{"formula": "potassium metaniobate (KNbO₃)", "sg": "P4mm", "case": "lattice: 3.9809", "xc": "PBE", "lowest polar frequency in PBE [cm⁻¹, negative if imaginary]": -179, "depth of the deepest polar well in PBE [meV per formula unit]": 21.8, "polarisation at the well's bottom in PBE [μC/cm²]": 42.2, "polar mode's effective charge in PBE [e]": 11.81}